Simulation summary

formula; case; method; remark; result
hydroxylated α-cristobalite SiO₂(101) (single silanols, 4.9 OH/nm²); "band of the bend of OH bonded to Si (the lower in wavenumber of 2 such; one mode per cell) at the reacting site after the step O-SiH2I* + H2O → O-SiH2(OH)* + HI (earlier: SiH2I2 binds at O-H and loses I as HI), simulation cell of 1.6 nm²"; PBEsol; "not checked against measurements; the product may have lower forms; rough, from few k-points"; absolute IR intensity A per cell (E ∥ surface, both directions summed) 170 km/mol
substrate-free HfO₂ film 6 cation layers thick, cut parallel to the (001) plane of the tetragonal P42/nmc crystal; top and bottom surfaces each with 1 NH₃ added per 25 Å², Miller indices of the 3.6 × 3.6 × 5.2 Å cell; HSE06 on r2SCAN+rVV10 geometries; "not checked against measurements; the film left that phase as it relaxed, and what it became depends on the search"; surface excess energy per unit area relative to the parent crystal and gaseous NH₃ at 0 K, averaged over both sides 0.330 J/m^2